one additional Cl atom incorporated in an amorphous TaN matrix (mean across supercells, quantum tunneling not included) was studied in PBEsol + harmonic transition-state theory on rescaled r2SCAN geometries and vibrations (remark: not checked against measurements; an unconverged hop may be higher; a most stable site has a host atom moved to another place, and a lower one may have been missed; the glass itself settled at a site, which makes this unsure; the glass itself settled at a saddle, which makes this unsure; mostly host atoms move at a saddle, so the prefactor is poor; leaves out a cell with no converged saddle; for H in metallic glasses such barriers are mostly above the measured ones; a learned potential made the glass; may be off by several orders of magnitude), where its log10 of the diffusion coefficient in m²/s at 25 °C equals -83.0, its log10 of the diffusion coefficient in m²/s at 100 °C equals -67.7 and its log10 of the diffusion coefficient in m²/s at 400 °C equals -40.6.
$\mathrm{H_{i}}$ diffusion in TiAl$_{3}$ in #139 (∥ [001], direction of lowest diffusivity, no quantum tunneling) was studied in r2SCAN + harmonic transition-state theory (remark: not checked against measurements), where its log10 of the diffusion coefficient in m²/s at 100 °C equals -18.4, its log10 of the diffusion coefficient in m²/s at 400 °C equals -12.4, its log10 of the diffusion coefficient in m²/s at 800 °C equals -9.8, its Arrhenius activation energy E$_{a}$ of diffusion at 400 °C equals 0.97 eV and its log₁₀[D₀/(m² s⁻¹)] at 400 °C equals -5.2.
Within RPBE + harmonic transition-state theory, $\mathrm{H_{i}}$ diffusion in Co in #225 (FM state, tunnelling effects not included) (remark: this method missed its lab check on activation energies) is found to have a log10 of the diffusion coefficient in m²/s at 100 °C of -12.7, a log10 of the diffusion coefficient in m²/s at 400 °C of -9.8, a log10 of the diffusion coefficient in m²/s at 800 °C of -8.5, an Arrhenius activation energy E$_{a}$ of diffusion at 400 °C of 0.48 eV and a log₁₀[D₀/(m² s⁻¹)] at 400 °C of -6.2.
$\mathrm{B_{i}}$ diffusion in WSi$_{2}$ in #139 (in the direction of most rapid transport, [001]) was studied in r2SCAN + harmonic transition-state theory (remark: not checked against measurements; most of the impurity would be trapped at vacancies, so a measured diffusivity would be lower), where its log10 of the diffusion coefficient in m²/s at 100 °C equals -33.6, its log10 of the diffusion coefficient in m²/s at 400 °C equals -21.3, its log10 of the diffusion coefficient in m²/s at 800 °C equals -15.6, its Arrhenius activation energy E$_{a}$ of diffusion at 400 °C equals 2.05 eV and its log₁₀[D₀/(m² s⁻¹)] at 400 °C equals -6.0.